Cs3NaPd2H4 in Amm2, No. 38
functional: vdW-DF3-opt1
remark: doubtful
hole mass (harmonic mean over directions): 1.603 m_e

CsCl-type cesium bromide, -2.4% (110) biaxial strain
functional: TPSS
remark: doubtful
hole mass (harmonic mean over directions): 1.274 m_e

Sc3IrO6 in R-3, No. 148, -0.5% (0001) biaxial strain
functional: r²SCAN
hole mass (harmonic mean over directions): 2.376 m_e
energy relative to the unstrained cell: 0.478 meV/atom
mean in-plane stress, positive in tension: -1.089 GPa

KAg2PO4 in I-42m, No. 121
functional: LAK
hole mass (harmonic mean over directions): 1.153 m_e

MgMnSn2O6 in R3, No. 146
functional: HSE
hole mass (harmonic mean over directions): 2.470 m_e
largest spin moment on one atom: 4.386 μB

α-PbO2-type SnO2 in Pbcn
functional: r²SCAN
remark: doubtful
hole mass (harmonic mean over directions): 2.242 m_e

Xe (xenon) in Fm-3m, No. 225
functional: TASK
hole mass (harmonic mean over directions): 2.590 m_e

LiNbO3-type zinc metastannate, +1.5% (11-20) biaxial strain
functional: r²SCAN
hole mass (harmonic mean over directions): 2.152 m_e
energy relative to the unstrained cell: 4.494 meV/atom
mean in-plane stress, positive in tension: 4.398 GPa

calcite-type manganese carbonate, uniaxial [0001] strain of -2%
functional: GGA-PBEsol
remark: doubtful
hole mass (harmonic mean over directions): 3.076 m_e

AgCd2GaS4 in I-42m, No. 121
functional: mBJ
remark: doubtful
hole mass (harmonic mean over directions): 1.362 m_e

orthorhombic magnesium silicon nitride in Pna2_1, No. 33, uniaxial [001] strain of +0.8%
functional: r²SCAN
hole mass (harmonic mean over directions): 1.428 m_e
energy relative to the unstrained cell: 0.565 meV/atom
uniaxial stress, positive in tension: 2.413 GPa

Li9NSe3 in Pm-3m
functional: WC
hole mass (harmonic mean over directions): 0.687 m_e

vacancy-ordered double perovskite Rb2SeBr6, at 8 gigapascals
functional: GGA-PBEsol
remark: doubtful
hole mass (harmonic mean over directions): 0.677 m_e

NaSbTe2 in R3m, No. 160
functional: rMGGAC
hole mass (harmonic mean over directions): 0.521 m_e

YOBr (yttrium oxybromide) in P4/nmm, No. 129
functional: optB88-vdW
hole mass (harmonic mean over directions): 0.999 m_e

Na2SiMoN4 in I-4, +3% biaxial strain in the (001) plane
functional: HSE
remark: doubtful
hole mass (harmonic mean over directions): 1.714 m_e

ordered Mg0.5Zn0.5O in C2/m, No. 12, at 16 gigapascals
functional: GGA-PBEsol
hole mass (harmonic mean over directions): 1.014 m_e

B5NPAs3 in Imm2, No. 44
functional: r²SCAN
hole mass (harmonic mean over directions): 0.269 m_e

BeHg3S4 in P-43m, No. 215
functional: r²SCAN
hole mass (harmonic mean over directions): 0.883 m_e
shear modulus (Hill average): 22.59 GPa
Young's modulus (Hill average): 60.89 GPa
elastic constant C11: 85.24 GPa
elastic constant C12: 57.54 GPa

HfSiC2 in P63mc
functional: WC
hole mass (harmonic mean over directions): 1.104 m_e

Fr2KScCl6 in Fm-3m, No. 225
functional: r²SCAN
remark: doubtful
hole mass (harmonic mean over directions): 2.447 m_e

Y2TaNbO8 in P2, No. 3
functional: mBJ
hole mass (harmonic mean over directions): 2.165 m_e
median energy of the optical transitions: 9.415 eV

C14H14Cl2ZnN2O in P-1, on the lattice of C14H14Cl2HgN2O
functional: HSE06+D3
remark: doubtful
hole mass (harmonic mean over directions): 2.459 m_e

rock-salt magnesium sulfide
functional: AM05
hole mass (harmonic mean over directions): 0.489 m_e

GeCl3F3Si in C2/m, No. 12, at 1 gigapascals
functional: LDA
hole mass (harmonic mean over directions): 1.566 m_e

CsLiTeBr4Cl2 in C2, at 8 GPa
functional: GGA-PBEsol
hole mass (harmonic mean over directions): 0.695 m_e

ordered Cs0.75Na0.25Te in Immm, No. 71
functional: AM05
remark: doubtful: the gap is so narrow that the bands may be inverted
hole mass (harmonic mean over directions): 0.982 m_e

Ga2Te5 in I4/m, +3.38% shear strain between [001] and [100]
functional: r²SCAN
remark: doubtful
hole mass (harmonic mean over directions): 0.473 m_e

PbSb2O6 (lead metaantimonate) in P-31m, No. 162, -4.5% (0001) biaxial strain
functional: LAK
hole mass (harmonic mean over directions): 0.640 m_e
energy relative to the unstrained cell: 59.13 meV/atom
mean in-plane stress, positive in tension: -14.00 GPa

brannerite-type zinc metavanadate
functional: r²SCAN
remark: doubtful
hole mass (harmonic mean over directions): 1.257 m_e

MgBePb2P4 in I-4, No. 82
functional: GLLB-SC
hole mass (harmonic mean over directions): 0.186 m_e

NaB6C in Amm2
functional: rMGGAC
remark: doubtful
hole mass (harmonic mean over directions): 0.504 m_e